{"formula": "ordered Mg0.25Zn0.75O", "sg": "P3m1, no. 156", "case": "(11-20) plane strained biaxially by +1.2%", "xc": "PET-OMat-S (machine-learned potential)", "total energy per atom referenced to zero strain [meV per atom]": 2.069, "mean in-plane stress σ∥ (positive = tensile) [GPa]": 2.286}
{"formula": "ordered ZnS0.6Se0.2Te0.2", "sg": "C222, no. 21", "xc": "DFT (PBEsol)", "E_f [eV atom⁻¹]": -0.68}
{"formula": "Zr3NbN4", "sg": "Cmmm, no. 65", "case": "shear strain of +3.38% between the [001] and [010] directions", "xc": "PET-MAD-S 1.6 (machine-learned potential)", "remark": "without LO-TO splitting", "highest optical phonon frequency at Γ [cm⁻¹]": 506}
{"formula": "BiSbSe3", "case": "sheet, +1% biaxial strain in its plane", "xc": "HSE06 hybrid DFT", "remark": "doubtful", "electron affinity χ [eV]": 4.94}
{"formula": "Li5Sn7", "sg": "I4mm, no. 107", "xc": "DFT (PBE)", "D_calc [g cm⁻³]": 5.252, "mean distance to the closest neighbouring atom [angstrom]": 2.813, "cell length a [angstrom]": 9.007, "unit-cell edge length c [angstrom]": 6.748, "first-shell ⟨d⟩ at the Li site [angstrom]": 2.886}
{"formula": "HfTi2NbN4", "sg": "Pmm2, no. 25", "case": "external pressure of 1.5 GPa", "xc": "DFT (PBE)", "V/N [Å^3/atom]": 10.4}
{"formula": "titanium orthosilicate", "sg": "C2, no. 5", "xc": "r²SCAN+rVV10", "me* [m0]": 2.36}
{"formula": "hcp Mg", "sg": "P63/mmc", "case": "+3% biaxial strain in the (10-10) plane, other dimensions held", "xc": "r2SCAN meta-GGA", "remark": "without LO-TO splitting", "highest optical phonon frequency at Γ [cm⁻¹]": 239, "observed": "unstrained Mg (hcp, P63/mmc): highest zone-centre phonon = 7.23 THz (290 K, Γ3+ mode, from force-constant fit to measured phonon data)"}